F7 In3 Se1 in P3m1, no. 156 / r2SCAN+rVV10 / ΔEf: -2.37 eV per atom